First-principles data

GGA-PBE predicts that trigonal In$_4$SbAs$_3$ (P3m1, no. 156) (-1.6% biaxial strain in the (0001) plane) has a strain energy E$_s$ of 4.971 meV per atom and a mean biaxial stress (tension positive) of -1.625 GPa.